the N2H4 adsorbate on molybdenum (110) with ethylbenzene preadsorbed at an areal density of 1.1 nm⁻² (1.75 nm² cell, PhEt: ethylbenzene) was studied in optB88-vdW//rev-vdW-DF2 (remark: the same calculation in rev-vdW-DF2 missed its lab check on clean surfaces; the clean surface's cell may differ in width), where its change in adsorbate binding energy from the clean surface (positive = weakened, negative = strengthened) equals 0.18 eV.

Within RPBE//rev-vdW-DF2, Ru(dmbd)(CO)3 adsorbed on Ru(0001) precovered with 7.5 H per nm² (1.59 nm² cell, dmbd: 2,3-dimethylbutadiene) (remark: the same calculation in rev-vdW-DF2 missed its lab check on clean surfaces; a ligand is bound by another atom than usual; an adsorbed state may be short-lived) is found to have a change in adsorbate binding energy from the clean surface (positive = weakened, negative = strengthened) of 0.35 eV.

Within RPBE//rev-vdW-DF2, NH3 on Cp-precovered Rh(111) (1.9 Cp/nm²) (1.57 nm² surface supercell) (remark: the same calculation in rev-vdW-DF2 missed its lab check on clean surfaces; the clean surface's cell may differ in width) is found to have a change in adsorbate binding energy from the clean surface (positive = weakened, negative = strengthened) of 0.31 eV.